Calculated properties

monoclinic Ca2ZrSi4O12 [P21/m]
functional: DFT-r2SCAN
Bader partial charge averaged over Ca sites: 1.66 e
Bader partial charge averaged over Zr sites: 2.80 e
Bader partial charge averaged over Si sites: 3.33 e
Bader partial charge averaged over O sites: -1.62 e

GeSb4S7 [P21/m]
functional: r2SCAN+rVV10
Bader partial charge averaged over Ge sites: 0.91 e
Bader partial charge averaged over Sb sites: 1.26 e
Bader partial charge averaged over S sites: -0.85 e

HgSe [Pnma]
functional: r2SCAN+rVV10
Bader partial charge averaged over Hg sites: 0.41 e
Bader partial charge averaged over Se sites: -0.41 e

scheelite-type sodium rhenate(VII)
functional: DFT-r2SCAN
Bader partial charge averaged over Na sites: 0.92 e
Bader partial charge averaged over Re sites: 2.97 e
Bader partial charge averaged over O sites: -0.97 e

tetragonal RhIr4 [I4/m]
functional: DFT-r2SCAN
Bader partial charge averaged over Rh sites: 0.13 e
Bader partial charge averaged over Ir sites: -0.03 e

monoclinic Cu3Ag [C2/m]
functional: DFT-r2SCAN
Bader partial charge averaged over Cu sites: 0.06 e
Bader partial charge averaged over Ag sites: -0.17 e

rhombohedral CsV3Br12 [R3c]
functional: r2SCAN+U+rVV10
Bader partial charge averaged over Cs sites: 0.86 e
Bader partial charge averaged over V sites: 1.64 e
Bader partial charge averaged over Br sites: -0.48 e

AgMnCrS4 [Imma]
functional: DFT-r2SCAN
Bader partial charge averaged over Ag sites: 0.48 e
Bader partial charge averaged over Mn sites: 1.36 e
Bader partial charge averaged over Cr sites: 1.41 e
Bader partial charge averaged over S sites: -0.81 e

orthorhombic Y2ScPtAu2In3 [Amm2]
functional: DFT-r2SCAN
Bader partial charge averaged over Y sites: 1.73 e
Bader partial charge averaged over Sc sites: 1.63 e
Bader partial charge averaged over Pt sites: -1.66 e
Bader partial charge averaged over Au sites: -1.80 e
Bader partial charge averaged over In sites: 0.05 e

triclinic Mo2O2(PO4)(P2O7) [P-1]
functional: r2SCAN+U
Bader partial charge averaged over Mo sites: 2.83 e
Bader partial charge averaged over P sites: 3.89 e
Bader partial charge averaged over O sites: -1.33 e

V2O5 [Cmcm]
functional: r2SCAN+rVV10
Bader partial charge averaged over V sites: 2.29 e
Bader partial charge averaged over O sites: -0.92 e

rhombohedral GaZr4Se8 [R-3m]
functional: r2SCAN+rVV10
Bader partial charge averaged over Ga sites: 0.74 e
Bader partial charge averaged over Zr sites: 1.95 e
Bader partial charge averaged over Se sites: -1.06 e